[HSE06 hybrid DFT] 4H-SiC (space group P6_3mc), Sc at the Si position neighboring P at the Si position (ScSi–PSi), kk configuration on the Si sublattice in 4H, +1 charge state, total spin 1/2, near-C1 symmetry: total carbon spin population = 0.87 electrons, total phosphorus spin population = 0.00 electrons, total scandium spin population = 0.10 electrons, total silicon spin population = 0.02 electrons
[PBEsol on HSE06 geometries] diamond (C), C vacancy neighboring a Mg substitutional (VC–MgC), charge state +1, total spin 3/2, point group close to C2h (remark: a state with opposed spins is lower; the ground state is unsure; not a gapped ground state in this method): total carbon spin population = 2.84 electrons, total magnesium spin population = 0.16 electrons
[PBEsol on HSE06 geometries] HfO2 (space group Pca21), C on O's site next to C on O's site, charge -1, spin 1/2, on the O site with 4 Hf at a mean 2.18 Å and the O site with 4 Hf at a mean 2.18 Å, about C1 symmetry (remark: the electron may be partly the host's own): total carbon spin population = 0.57 electrons, total hafnium spin population = 0.27 electrons, total oxygen spin population = 0.16 electrons
[HSE06 hybrid DFT] monoclinic ZrO2, Y at the Zr position neighboring C at the O position (YZr–CO), q = 0, S = 1/2, 3-fold coordinated O site with a mean Zr–O distance of 2.09 Å, approximate C1 symmetry: total carbon spin population = 0.70 electrons, total oxygen spin population = 0.21 electrons, total yttrium spin population = 0.00 electrons, total zirconium spin population = 0.08 electrons